Simulation summary

crystal; symmetry; case; theory; remark; E_f [eV atom⁻¹]; experiment
3R-MoSSe; R3m; two-dimensional (2D) nanosheet, 1-layer; PET-OMAD-S (machine-learned potential); doubtful: it includes the strain energy of another functional's geometry; -0.8; -
YSc4In3N8; Pm; -; PBEsol; -; -1.2; -
CuSnO2; P4mm; two-dimensional (2D) nanosheet, 1-layer; PBE+D3; -; -0.6; -
ordered In0.5Ga0.5S; R3m; -; PBEsol+D3; -; -0.7; -
monoclinic Na2CO3; -; -; r²SCAN; -; -1.9; formation enthalpy = -1130.7 kJ/mol (298.15 K)
Zr4Ni3PdSn4; P-43m; -; PBE; -; -0.7; -
Li2GaPTe; P4/mmm; -; PBEsol; doubtful: it includes the strain energy of another functional's geometry; -0.5; -
WMoS2Te2; Pm; -; PET-OMAD-S (machine-learned potential); doubtful: it includes the strain energy of another functional's geometry; -0.5; -
ordered In0.5Al0.5Sb; R3m; -; PET-OMat-S (machine-learned potential); -; -0.1; -
Nb3CN2; Immm; -; PBEsol; -; -1.0; -
Pd2CoCuIn8; P422; -; r²SCAN; doubtful: it includes the strain energy of another functional's geometry; -0.2; -
TiOBr; Pmmn; -; r2SCAN+rVV10; -; -2.5; -